Calculated properties

Q: What does DFT-r2SCAN give for Mn at the Ir/β-Si<sub>3</sub>N<sub>4</sub> coincidence phase boundary, (111) plane of Ir against (0001) plane of β-Si<sub>3</sub>N<sub>4</sub> (one solute atom per 1.60 nm², matched at 25:3 surface cells, rotated by 30°, Si3N4 strained by 3.2% and 3.2%) (remark: not checked against measurements; an idealized interface, with no sites tried inside the Si3N4)?
A: The segregation energy from a substitutional site in bulk Ir (negative if bound) (most stable site) is -0.57 eV.

Q: What does r²SCAN+rVV10 give for B-substituted wurtzite GaN (4.17% cation-site substitution) ((0001) film at +3% biaxial strain, one quasi-random Ga46B2N48 cell)?
A: The mean Born effective charge of Ga (perpendicular to c) is 2.67 e, the mean Born effective charge of Ga (along c) is 2.79 e, the mean Born effective charge of B (perpendicular to c) is 2.47 e, the mean Born effective charge of B (along c) is 2.35 e, the mean Born effective charge of N (perpendicular to c) is -2.66 e and the mean Born effective charge of N (along c) is -2.77 e.

Task: estimate the PBE0-D3(BJ)//ωB97X-D3(BJ) result for the gas-phase dissociative ionization e⁻ + B(CH2tBu)Cl2 → BCl2⁺ + CH2tBu + 2 e⁻ (remark: not checked against measurements).
Answer: thermochemical threshold energy at 0 K 11.69 eV

Q: What does scalar-relativistic LDA give for the Sb–Xe pair (neutral atoms, isolated) (lowest electronic state found, spin-unrestricted) (remark: unlike r2SCAN's)?
A: The net number of unpaired spins (0.35 Å apart) is 1 and the net number of unpaired spins (2.8 Å apart) is 1.

Task: estimate the RPBE at r²SCAN's lattice result for P replacing Si in disilicon dinitride oxide (Cmc2<sub>1</sub>, no. 36) (charge +1, C1 symmetry).
Answer: bond length P-O (at the defect) 1.578 Å

Q: What does HSE06 on r²SCAN geometries give for a Ga atom (bonded to 4 O; 2.71 Å from the defect) at an O vacancy holding two H (charge 0; as two H on metals; the missing O was bonded to 1 In, 1 Ga and 1 Zn; nearest metals Zn at 2.6 Å, In at 2.6 Å, Ga at 2.7 Å, Zn at 2.9 Å and Zn at 3.2 Å) in a-InGaZnO<sub>4</sub> at a low density of 5.53 g/cm³ (remark: such values missed their lab check; a learned potential made the glass)?
A: The quadrupole coupling C_Q of ⁷¹Ga is 24.6 MHz.

Q: What does scalar-relativistic r²SCAN give for the Al–Hg pair (neutral atoms, isolated) (lowest electronic state found, relative to the separate atoms) (remark: not checked against measurements)?
A: The interaction energy (0.6 Å apart) is 853.4 eV, the interaction energy (0.7 Å apart) is 510.2 eV, the interaction energy (0.8 Å apart) is 320.1 eV, the interaction energy (0.9 Å apart) is 204.6 eV, the interaction energy (1 Å apart) is 130.0 eV and the interaction energy (1.1 Å apart) is 83.28 eV.

Task: estimate the ωB97M-V/SMD//B3LYP-D4 with no outer waters result for the [CdCl<sub>4</sub>]²⁻ dianion in the aqueous phase (tetrahedral, singlet).
Answer: intrinsic atomic orbital charge on Cd 1.41 e and mean intrinsic atomic orbital charge per Cl ligand -0.85 e

Task: estimate the B2GP-PLYP-D3(BJ)//ωB97X-D3(BJ) result for the gas-phase ion-pair formation e⁻ + EtCOOH → CH3CHC(O)OH⁺ + H⁻ + e⁻ (parent molecule: propionic acid) (remark: not checked against measurements).
Answer: thermochemical threshold energy at 0 K 11.86 eV

Q: What does ωB97M-V//ωB97X-D3(BJ) give for GaCl⁻ formation by gas-phase elimination of atomic F from GaFCl⁻ (remark: not checked against measurements)?
A: The dissociation energy at 0 K is 5.89 eV.

Q: What does scalar-relativistic r²SCAN give for the Mn–Xe pair (neutral atoms, isolated) (lowest electronic state found, positive if the Xe end is positive)?
A: The dipole moment (2.2 Å apart) is 3.90 D, the dipole moment (2.4 Å apart) is 3.79 D, the dipole moment (2.6 Å apart) is 3.47 D, the dipole moment (2.8 Å apart) is 2.99 D, the dipole moment (3 Å apart) is 2.45 D and the dipole moment (3.25 Å apart) is 1.78 D.

Task: estimate the DFT-r2SCAN result for Se replacing O in alpha-alumina (net spin 1 μB at charge +5 and 0 μB at charge +4) (remark: it has rearranged away from the named sites; an unsure charge correction; such barriers missed their lab check, and real ones can be far lower).
Answer: classical capture barrier from the configuration-coordinate curves (hole capture at charge +4) 0.16 eV and Marcus capture barrier (hole capture at charge +4) 0.15 eV

Task: estimate the DFT-HSE06 result for oxygen vacancy near the a-SiO<sub>2</sub>/a-InGaZnO<sub>4</sub> interface (3.1 Å into the amorphous InGaZnO4 from interface 2, total charge +2, reaction: H in the O vacancy + H on a nearby anion → the vacancy + H2) (remark: one path at one site in one model; the H2 is bound to the site; the reactants have a lower arrangement; not checked against measurements).
Answer: forward barrier 1.10 eV

Task: estimate the RPBE on r²SCAN geometries result for the recoil ejection of N from the surface of bare β-Si3N4(10-10) (kick along the outward normal to the N atom, which has 2 N-Si bonds to the surface and is outermost, 1.32 nm² cell at 0 K) (remark: not checked against measurements).
Answer: frozen-atom removal energy (to take neutral N far away with every atom frozen) 7.47 eV

Q: What does transition-state theory on r²SCAN+rVV10 give for the reaction Ru(dmbd)(CO)3 → Ru(dmbd)(CO)2* + CO* (Ru(dmbd)(CO)3 = tricarbonyl(2,3-dimethylbutadiene)ruthenium) at a full inhibitor layer of pyridine (bound by pyridine → pyridine*; 2.5 per nm²), less one molecule per cell, on pristine Ru(0001) (1.57 nm² cell, gas at 10 Pa) (remark: not checked against measurements; an unconfirmed saddle; with estimated vibrations)?
A: The log10 of the net rate per site in s⁻¹, ignoring competing reactions (150 °C) is 4.2, the log10 of the net rate per site in s⁻¹, ignoring competing reactions (250 °C) is 4.1 and the log10 of the net rate per site in s⁻¹, ignoring competing reactions (350 °C) is 3.8.

Task: estimate the transition-state theory on r²SCAN+rVV10 result for bis(ethylcyclopentadienyl)ruthenium adsorbed on a full inhibitor layer of bis(dimethylamino)dimethylsilane (bound by SiMe2(NMe2)2 + H* → SiC4H12N* + C2H7N; 2.3 per nm²) on hydroxylated monoclinic ZrO<sub>2</sub>(-111) facet bearing 4.5 bridging OH groups per square nanometer (1.33 nm² cell) (remark: not checked against measurements; the reference layer relaxed to a lower form; with estimated vibrations).
Answer: log10 of the rate constant of molecular desorption in s⁻¹ (150 °C) 12.6

Task: estimate the harmonic transition-state theory on optB88-vdW//rev-vdW-DF2 result for the dissociation of adsorbed Al(CH<sub>3</sub>)Br into adsorbed Al(CH<sub>3</sub>) and Br on Mo(110) (remark: the same calculation in rev-vdW-DF2 missed its lab check on barriers; a bond is so stretched that an adsorbate may be little more than its pieces).
Answer: log10 of the forward rate constant in s⁻¹ (200 °C) 12.3, log10 of the forward rate constant in s⁻¹ (300 °C) 12.3 and log10 of the forward rate constant in s⁻¹ (400 °C) 12.3

Task: estimate the DFT-r2SCAN result for an O atom (bonded to 3 Ga; 3.26 Å from the defect) at an O vacancy holding one H (charge -1; as H on metal; the missing O was bonded to 3 Ga; nearest metals Ga at 1.5 Å, Ga at 1.6 Å, Ga at 2.1 Å, Ga at 2.7 Å and Ga at 3.4 Å) in amorphous In-Ga-Zn oxide (In:Ga:Zn = 1:4:1) (remark: not checked against measurements; a learned potential made the glass; metals trap two of the electrons, and in HSE06 such forms are almost never as stable as charge +1; without the cell's charged background, about 0.2 eV higher per unit of positive charge; with the core hole its sign may differ).
Answer: initial-state O 1s binding-energy shift (relative to its element's mean in the defect-free film) 0.05 eV and initial-state O 1s binding-energy shift (relative to the same atom without the defect) 0.00 eV

Task: estimate the DFT-PBEsol result for wurtzite-type Al<sub>0.67</sub>Sc<sub>0.33</sub>N with calcium substituted on 2.08% and hafnium on 2.08% of the cation sites (stress-free, one quasi-random Al30Sc16HfCaN48 cell) (remark: the same calculation in r2SCAN+rVV10 missed its lab check).
Answer: electromechanical coupling kt² 25.6 %

Q: What does DFT (LDA) give for rutile-phase TiO<sub>2</sub> containing 4 Al in place of Ti and 2 vacant O sites per 8 formula units (lowest arrangement found, stress-free, space group P1, the ideal rutile cell's axes a ≤ b) (remark: not checked against measurements; the rutile cell is probably only metastable; undoped rutile TiO2 comes out much too soft; includes local shifts around the defects)?
A: The mean polar displacement of Ti along a is 0.046 Å, the mean polar displacement of Ti along b is 0.075 Å, the mean polar displacement of Ti along c is 0.070 Å and the ionic polarization from formal charges is 9.9 μC/cm².

Task: estimate the DFT-HSE06 result for Fe at an interstitial site in zinc blende silicon carbide (with the pure elements as reservoirs) (remark: a lower state may be missing; a hybrid suits this metal reservoir poorly; not checked against measurements).
Answer: formation energy with Fermi level in mid gap 4.80 eV, most stable charge with Fermi level in mid gap 2 e, formation energy with Fermi level at valence band top (charge +2) 2.58 eV and formation energy with Fermi level at valence band top (charge 0) 5.35 eV

Q: What does rev-vdW-DF2 give for CNC(CH3)NCHO adsorbed on the Ir (111) facet?
A: The net Bader charge on the adsorbate is -0.62 e, the work function change on adsorption (one adsorbate per 1.03 nm²) is -1.31 eV and the highest harmonic wavenumber of the adsorbate is 3069 cm-1.

Q: What does ωB97M-V//r²SCAN+rVV10 give for GeCl<sub>4</sub> adsorption on Si(100)-2×1 with a single H on each atom of every dimer (coverage 0.85 per nm², intact) (remark: not checked against measurements; at best metastable, as a reacted form is lower in r2SCAN+rVV10)?
A: The adsorption energy (negative if bound) is -0.44 eV.

Q: What does rev-vdW-DF2//r²SCAN+rVV10 give for hexafluorobutadiene adsorbed on α-cristobalite SiO2(101) with 4.9 Si-CH3 per nm² (coverage 0.61 per nm², reacted: C5H3F6 (with CH3 from the surface, on Si)) (remark: not checked against measurements; other products may be lower)?
A: The reactive adsorption energy from the gas (negative if exothermic) is -0.77 eV.